Ti3MoAl2 [P4/mmm]
functional: DFT-PBEsol
formation energy from the elements: -0.35 eV per atom

Ba2Sn3PbO6 [P1]
functional: BEEF-vdW
formation energy from the elements: -1.88 eV per atom

In4NAs2P [R3m, #160]
functional: DFT-r2SCAN
formation energy from the elements: -0.14 eV per atom

La4Sc2O9 [P3m1, #156]
functional: rev-vdW-DF2
remark: doubtful: it includes the strain energy of another functional's geometry
formation energy from the elements: -3.57 eV per atom